Calculated properties

compound & space group & theory & remark & result & experiment \\
\hline
Au2Ag3 & R-3m, rhombohedral & EAM (force field) & - & modulus of rigidity (Hill average) 33.07 GPa; VRH Young's modulus 91.01 GPa; second-order elastic constant C11 187.1 GPa; second-order elastic constant C12 106.0 GPa; second-order elastic constant C13 84.91 GPa; second-order elastic constant C33 177.1 GPa & - \\
Ta3Nb5 & P4/mmm & PET-MAD-S 1.6 (machine-learned potential) & - & modulus of rigidity (Hill average) 21.35 GPa; VRH Young's modulus 60.35 GPa; second-order elastic constant C11 144.6 GPa; second-order elastic constant C12 101.1 GPa; second-order elastic constant C13 101.8 GPa; second-order elastic constant C33 141.4 GPa & - \\
Co3Ag2Ni3 & P3m1, trigonal & EAM (force field) & - & modulus of rigidity (Hill average) 43.81 GPa; VRH Young's modulus 118.3 GPa; second-order elastic constant C11 194.3 GPa; second-order elastic constant C12 112.8 GPa; second-order elastic constant C13 85.87 GPa; second-order elastic constant C33 227.7 GPa & - \\
Ba2Ag3P & Pmm2, orthorhombic & PET-OMat-S (machine-learned potential) & - & modulus of rigidity (Hill average) 15.59 GPa; VRH Young's modulus 41.34 GPa; Poisson's ratio νH in the Hill approximation 0.326; polycrystalline P-wave velocity 3.168 km/s; isotropic aggregate VS 1.609 km/s; Debye temperature from elastic constants 174.9 K & - \\
YVN2 & P63/mmc, hexagonal & PET-OMat-S (machine-learned potential) & - & modulus of rigidity (Hill average) 138.1 GPa; VRH Young's modulus 336.6 GPa; second-order elastic constant C11 379.9 GPa; second-order elastic constant C12 97.16 GPa; second-order elastic constant C13 96.98 GPa; second-order elastic constant C33 460.0 GPa & - \\
Pb4Se2STe & Cmmm & LDA & - & modulus of rigidity (Hill average) 33.43 GPa; VRH Young's modulus 84.04 GPa; highest zone-center phonon frequency of the computed cell 172.3 1/cm; Poisson's ratio νH in the Hill approximation 0.257; polycrystalline P-wave velocity 3.439 km/s; isotropic aggregate VS 1.967 km/s & - \\
CuSbSe & Pnma, orthorhombic & PET-OMAD-S (machine-learned potential) & - & modulus of rigidity (Hill average) 21.27 GPa; VRH Young's modulus 56.69 GPa; Poisson's ratio νH in the Hill approximation 0.332; polycrystalline P-wave velocity 3.736 km/s; isotropic aggregate VS 1.872 km/s; Debye temperature from elastic constants 216.4 K & - \\
W3TiCN3 & P4mm, tetragonal & PET-OMAD-S (machine-learned potential) & - & modulus of rigidity (Hill average) 123.8 GPa; VRH Young's modulus 324.2 GPa; second-order elastic constant C11 588.6 GPa; second-order elastic constant C12 352.4 GPa; second-order elastic constant C13 142.1 GPa; second-order elastic constant C33 323.5 GPa & - \\
TiW2Mo2C5 & P3m1, trigonal & MACE-MPA-0 (machine-learned potential) & - & modulus of rigidity (Hill average) 144.5 GPa; VRH Young's modulus 384.2 GPa; second-order elastic constant C11 607.6 GPa; second-order elastic constant C12 243.8 GPa; second-order elastic constant C13 248.5 GPa; second-order elastic constant C33 682.2 GPa & - \\
Ta2GeSi3 & C2, monoclinic & MACE-MPA-0 (machine-learned potential) & - & modulus of rigidity (Hill average) 137.0 GPa; VRH Young's modulus 339.3 GPa; Poisson's ratio νH in the Hill approximation 0.238; polycrystalline P-wave velocity 6.436 km/s; isotropic aggregate VS 3.773 km/s; Debye temperature from elastic constants 505.9 K & - \\
ZnCd3O8 & R-3 & MACE-MPA-0 (machine-learned potential) & - & modulus of rigidity (Hill average) 36.45 GPa; VRH Young's modulus 99.30 GPa; highest zone-center phonon frequency of the computed cell 758.0 1/cm; ΔH_mix relative to ZnO2 (Pa-3) and CdO2 (Pa-3) 15.99 meV atom⁻¹; Poisson's ratio νH in the Hill approximation 0.362; polycrystalline P-wave velocity 5.299 km/s & - \\
La5YAu4In2 & I4mm & PET-OMat-S (machine-learned potential) & - & modulus of rigidity (Hill average) 19.80 GPa; VRH Young's modulus 53.50 GPa; second-order elastic constant C11 93.00 GPa; second-order elastic constant C12 44.31 GPa; second-order elastic constant C13 46.31 GPa; second-order elastic constant C33 80.22 GPa & - \\
ScLaNi4 & F-43m, cubic & PET-OMat-S (machine-learned potential) & - & modulus of rigidity (Hill average) 38.00 GPa; VRH Young's modulus 102.7 GPa; second-order elastic constant C11 155.6 GPa; second-order elastic constant C12 94.89 GPa; second-order elastic constant C44 44.16 GPa; Poisson's ratio νH in the Hill approximation 0.351 & - \\
CsRb3TeHI & Imm2 & PBEsol & - & modulus of rigidity (Hill average) 5.96 GPa; VRH Young's modulus 15.27 GPa; highest zone-center phonon frequency of the computed cell 698.2 1/cm; ΔH_mix relative to Cs4TeHI (I4mm) and Rb4TeHI (I4mm) 16.88 meV atom⁻¹; Poisson's ratio νH in the Hill approximation 0.281; polycrystalline P-wave velocity 2.295 km/s & - \\
AuCu & R-3m, rhombohedral & PET-OMAD-S (machine-learned potential) & - & modulus of rigidity (Hill average) 38.95 GPa; VRH Young's modulus 107.9 GPa; Poisson's ratio νH in the Hill approximation 0.386; polycrystalline P-wave velocity 3.743 km/s; isotropic aggregate VS 1.615 km/s; Debye temperature from elastic constants 222.9 K & AuCu (fcc, Fm-3m): Young's modulus = 102.97 GPa (polycrystal) \\
TlAlPAs & P-4m2, tetragonal & PET-OMAD-S (machine-learned potential) & - & modulus of rigidity (Hill average) 27.38 GPa; VRH Young's modulus 71.64 GPa; second-order elastic constant C11 105.2 GPa; second-order elastic constant C12 32.06 GPa; second-order elastic constant C13 49.94 GPa; second-order elastic constant C33 86.03 GPa & - \\
Ti4CuC2Sb & P-6m2, hexagonal & PET-OMat-S (machine-learned potential) & doubtful: the cell is unstable against strain in DFT & modulus of rigidity (Hill average) 57.79 GPa; VRH Young's modulus 151.3 GPa; second-order elastic constant C11 228.6 GPa; second-order elastic constant C12 94.96 GPa; second-order elastic constant C13 89.16 GPa; second-order elastic constant C33 189.1 GPa & - \\
TiSiO4 & C2221, orthorhombic & rigid-ion Morse (force field) & - & modulus of rigidity (Hill average) 34.39 GPa; VRH Young's modulus 93.30 GPa; Poisson's ratio νH in the Hill approximation 0.356; polycrystalline P-wave velocity 8.927 km/s; isotropic aggregate VS 4.216 km/s; Debye temperature from elastic constants 520.2 K & - \\
AlAsO4 & P2/c, monoclinic & PBEsol & - & modulus of rigidity (Hill average) 144.0 GPa; VRH Young's modulus 357.5 GPa; Poisson's ratio νH in the Hill approximation 0.241; polycrystalline P-wave velocity 9.039 km/s; isotropic aggregate VS 5.277 km/s & - \\
Cu2ZnGa2Se5 & Cm, monoclinic & MACE-MPA-0 (machine-learned potential) & - & modulus of rigidity (Hill average) 25.26 GPa; VRH Young's modulus 66.15 GPa; Poisson's ratio νH in the Hill approximation 0.309; polycrystalline P-wave velocity 4.170 km/s; isotropic aggregate VS 2.190 km/s; Debye temperature from elastic constants 256.7 K & - \\
CaHfSb & P4/nmm, tetragonal & PET-OMat-S (machine-learned potential) & - & modulus of rigidity (Hill average) 33.57 GPa; VRH Young's modulus 85.07 GPa; second-order elastic constant C11 102.2 GPa; second-order elastic constant C12 58.19 GPa; second-order elastic constant C13 32.60 GPa; second-order elastic constant C33 99.86 GPa & - \\
NbV2SiC4 & P3m1 & MACE-MPA-0 (machine-learned potential) & - & modulus of rigidity (Hill average) 45.53 GPa; VRH Young's modulus 124.5 GPa; second-order elastic constant C11 245.3 GPa; second-order elastic constant C12 128.0 GPa; second-order elastic constant C13 126.0 GPa; second-order elastic constant C33 176.1 GPa & - \\
Sc3ZrSb2 & P-4m2, tetragonal & PET-MAD-S 1.6 (machine-learned potential) & - & modulus of rigidity (Hill average) 37.04 GPa; VRH Young's modulus 95.15 GPa; second-order elastic constant C11 101.3 GPa; second-order elastic constant C12 62.45 GPa; second-order elastic constant C13 44.81 GPa; second-order elastic constant C33 160.7 GPa & - \\
V2PdC & R3m, rhombohedral & PET-OMat-S (machine-learned potential) & - & modulus of rigidity (Hill average) 81.57 GPa; VRH Young's modulus 214.0 GPa; second-order elastic constant C11 330.8 GPa; second-order elastic constant C12 104.6 GPa; second-order elastic constant C13 123.4 GPa; second-order elastic constant C33 344.4 GPa & - \\
Ag3AsS4 & I-42m, tetragonal & SevenNet-0 (machine-learned potential) & - & modulus of rigidity (Hill average) 7.84 GPa; VRH Young's modulus 22.30 GPa; second-order elastic constant C11 57.28 GPa; second-order elastic constant C12 46.51 GPa; second-order elastic constant C13 43.49 GPa; second-order elastic constant C33 52.56 GPa & - \\
Cd7S5Se2 & R3m, rhombohedral & PET-OMAD-S (machine-learned potential) & - & modulus of rigidity (Hill average) 16.11 GPa; VRH Young's modulus 44.22 GPa; second-order elastic constant C11 84.77 GPa; second-order elastic constant C12 46.80 GPa; second-order elastic constant C13 41.41 GPa; second-order elastic constant C33 90.24 GPa & - \\
Pd7Al & Fm-3m, cubic & GFN1-xTB (tight binding) & - & modulus of rigidity (Hill average) 21.01 GPa; VRH Young's modulus 60.03 GPa; second-order elastic constant C11 155.6 GPa; second-order elastic constant C12 133.2 GPa; second-order elastic constant C44 32.02 GPa; Poisson's ratio νH in the Hill approximation 0.429 & - \\
NbMo2SiC4 & P3m1, trigonal & SevenNet-l3i5 (machine-learned potential) & doubtful: it relaxed to a cell whose proportions differ from the given one's by over 8% & modulus of rigidity (Hill average) 45.91 GPa; VRH Young's modulus 129.6 GPa; second-order elastic constant C11 343.4 GPa; second-order elastic constant C12 303.4 GPa; second-order elastic constant C13 130.8 GPa; second-order elastic constant C33 384.5 GPa & - \\
AlB3PAs3 & Pm, monoclinic & PET-OMat-S (machine-learned potential) & - & modulus of rigidity (Hill average) 76.06 GPa; VRH Young's modulus 185.0 GPa; Poisson's ratio νH in the Hill approximation 0.216; empirically estimated Vickers hardness 11.48 GPa; polycrystalline P-wave velocity 7.087 km/s; isotropic aggregate VS 4.263 km/s & - \\
Fr4ZnAs2 & R-3m, rhombohedral & PBEsol & - & modulus of rigidity (Hill average) 6.18 GPa; VRH Young's modulus 16.06 GPa; second-order elastic constant C11 22.73 GPa; second-order elastic constant C12 9.90 GPa; second-order elastic constant C13 6.29 GPa; second-order elastic constant C33 29.66 GPa & - \\
CaPdZnGe & R3m, rhombohedral & PET-MAD-S 1.6 (machine-learned potential) & - & modulus of rigidity (Hill average) 25.21 GPa; VRH Young's modulus 67.13 GPa; second-order elastic constant C11 132.8 GPa; second-order elastic constant C12 77.08 GPa; second-order elastic constant C13 34.89 GPa; second-order elastic constant C33 79.11 GPa & - \\
Cs3VO2S2 & Imm2, orthorhombic & PET-OMat-S (machine-learned potential) & - & modulus of rigidity (Hill average) 5.73 GPa; VRH Young's modulus 14.73 GPa; Poisson's ratio νH in the Hill approximation 0.285; polycrystalline P-wave velocity 2.457 km/s; isotropic aggregate VS 1.347 km/s; Debye temperature from elastic constants 135.6 K & - \\